According to r²SCAN on HSE06 geometries, O on As's site next to Se on As's site in zinc-blende GaAs (space group F-43m) (charge +1, spin 1/2, about Cs symmetry, nucleus: As with 4 Ga at 2.45 to 2.47 Å, 10.24 Å from the atom with the most spin) (remark: this charge is never the stable one; the isotropic part lacks core polarization; in a test radical the isotropic part was over 25% off the all-electron value) has a ⁷⁵As isotropic hfcc of 8.71 MHz and a ⁷⁵As anisotropic hyperfine constant b (A∥ = a + 2b) of 1.89 MHz.